formula; space group; system; method; result; lab value
ZrSe3; P21/m; sheet, 2 layers; rev-vdW-DF2; E_vac − E_CBM 5.28 eV; -
zinc telluride (ZnTe); -; Se_Te center, site fraction 1/16; HSE06@PBE; "theoretical widest band gap in the vicinity of the Fermi level 1.853 eV; theoretical energy gap between occupied and unoccupied states 1.853 eV"; undoped ZnTe (zincblende, F-43m): band gap 2.28 eV (300 K)